| formula | system | method | remark | total ionisation cross section σ_ion for 10 eV electrons [Å²] | total ionisation cross section σ_ion for 12 eV electrons [Å²] | total ionisation cross section σ_ion for 15 eV electrons [Å²] | total ionisation cross section σ_ion for 20 eV electrons [Å²] | total ionisation cross section σ_ion for 30 eV electrons [Å²] | total ionisation cross section σ_ion for 50 eV electrons [Å²] |
|---|---|---|---|---|---|---|---|---|---|
| gaseous ReO2Cl2 | name: dichlorodioxorhenium | binary-encounter-Bethe (BEB) theory on G0W0 levels//ωB97X-D3(BJ) | not checked against measurements | 0.0398 | 0.159 | 1.25 | 4.37 | 8.76 | 12.6 |